Simulation summary

When ZrSn₂S₆ (P3̄1m) is calculated with hybrid DFT (HSE06), the computed energy gap is 1.44 eV.

When Sr₂IrPt₃Al₄ (P4̄m2) is calculated with DFT (PBEsol), the softest optical mode frequency at q = 0 (negative if unstable) is 57.52 cm⁻¹.

When RuCo₈ (I4/mmm) is calculated with DFT (r2SCAN), the mass density is 9.330 g/cm3, the average nearest-neighbor distance ⟨d_NN⟩ is 2.460 Å, the a is 7.557 Å, the cell length c is 3.569 Å and the mean Ru-site bond distance (CN = 12) is 2.556 Å.

We ran hybrid DFT (HSE06) on BaCaHgP2 (P1) (P1 order with 64% unlike pairs) (remark: doubtful: it includes the strain energy of another functional's geometry) and found that its total energy with respect to the Cmc21-ordered phase is 72.80 meV/atom.

When MgGa₂Se₂S₂ (C2) (constrained to the MgAl₂Se₂S₂ lattice) is calculated with hybrid DFT (HSE06), the computed minimum direct band gap is 2.704 eV.

We ran DFT (r2SCAN) on Sn₆Ge₇Si₃ (Pm) and found that its volume is 26.7 A^3/atom.

We ran DFT (r2SCAN) on InSb (P-6m2) (on the lattice of InBi) and found that its mean Sb-site bond distance (CN = 12) is 3.481 Å.

We ran DFT (r2SCAN) on CoPd3Ge2Si2 (P4mm) (remark: doubtful: the average over energy may be far from the value at the Fermi level itself, and can even change the other way) and found that its electronic DOS in a window of about ±0.2 eV centered on the Fermi energy is 0.216 states/eV per atom.

When MgIrRuNiC (Pmmm) is calculated with DFT (PBEsol), the elastic Debye temperature θ_D is 468.6 K.

We ran DFT (LDA) on NaN3 (R-3m) and found that its hole effective mass (harmonic mean over directions) is 1.984 m_e.

When Cu2CrCl6 (R3) is calculated with optPBE-vdW, the electronic DOS in a window of about ±0.2 eV centered on the Fermi energy is 0.911 states/eV per atom, the near-E_F spin polarization is 90.83 % and the maximum site-projected spin moment is 2.658 μB.

When Pd₃Ga₇ (Im3̄m) is calculated with LDA+SOC (remark: doubtful), the electronic DOS in a window of about ±0.4 eV centered on the Fermi energy is 0.282 states/eV per atom.

When Co₄Pt₅Zn (P4/mmm) is calculated with PET-OMat-S (machine-learned potential), the arithmetic mean of the Voigt and Reuss shear moduli is 85.93 GPa, the isotropic Young's modulus in the Voigt–Reuss–Hill (VRH) scheme is 221.7 GPa, the elastic stiffness coefficient c11 is 342.4 GPa, the elastic stiffness coefficient c12 is 69.55 GPa, the elastic stiffness coefficient c13 is 130.6 GPa and the elastic stiffness coefficient c33 is 240.8 GPa.

We ran TPSS on BaSr₂CaS₄ (Cmmm) ((001) biaxial strain, ε = -1%) and found that its hole effective mass (harmonic mean over directions) is 0.551 m_e.

We ran hybrid DFT (HSE06) on PbSn₂HgS₄ (P2/m) and found that its computed energy gap is 0.00 eV.

We ran SevenNet-0 (machine-learned potential) on Ba₃HfZr₂As₆ (C2/m) (constrained to the Ba₃HfZr₂P₆ lattice) and found that its arithmetic mean of the Voigt and Reuss shear moduli is 24.36 GPa, its isotropic Young's modulus in the Voigt–Reuss–Hill (VRH) scheme is 65.13 GPa, its Poisson's ratio from the Hill-averaged bulk and shear moduli is 0.337, its aggregate compressional wave velocity V_P is 3.879 km/s, its transverse wave speed c_T in a polycrystalline solid is 1.925 km/s and its elastic Debye temperature θ_D is 217.9 K.

When antiperovskite Sr3SnO (Pm-3m) is calculated with GAM, the volume is 29.0 A^3/atom.

When hcp Cd (under 4.5 GPa) is calculated with DFT (r2SCAN) (remark: doubtful: the k-mesh, or the interpolation on it, may be too coarse), the relative volume variation is -8.129 %.

When InAlO₃ (R3c) ((0001) biaxial strain, ε = -1%) is calculated with DFT (PBEsol) (remark: without LO-TO splitting), the maximum zone-center phonon frequency (no LO-TO splitting) is 689 cm⁻¹.

When La₃AsS₃ (P2₁/m) (+0.8% uniaxial deformation along [001]) is calculated with DFT (PBEsol), the strain energy per atom is 0.404 meV/atom and the uniaxial stress σ (positive in tension) is 0.581 GPa.

We ran DFT (PBEsol) on MnPtNiSn (F4̄3m) (under 4 GPa) and found that its computed energy gap is 0.00 eV.

When Sn3C2 (I-4m2) is calculated with OFR2, the computed energy gap is 0.00 eV.

We ran DFT (r2SCAN) on BaCeCo2O6 (P4/mmm) (remark: doubtful) and found that its maximum site-projected spin moment is 1.489 μB.

We ran hybrid DFT (HSE06) on Li₂RaTiSe₄ (I4̄2m) and found that its conduction-band effective mass is 4.23 m_e.